First-principles data

When PtCu2 (space group P-3m1, no. 164) is calculated with r2SCAN+SOC (remark: doubtful: it includes the strain energy of another functional's geometry), the heat of formation is -0.09 eV atom⁻¹.

We ran MACE-MPA-0 (machine-learned potential) on Mo2Ge3 (space group C2/m, no. 12) and found that its heat of formation is 0.01 eV atom⁻¹.

We ran DFT (PBEsol) on Ti6Co7 (space group R-3m) and found that its heat of formation is -0.35 eV atom⁻¹.

We ran r2SCAN+D3(BJ) on Cs3RbNa2As2 (space group P3m1, no. 156) (remark: doubtful: it includes the strain energy of another functional's geometry) and found that its heat of formation is -0.48 eV atom⁻¹.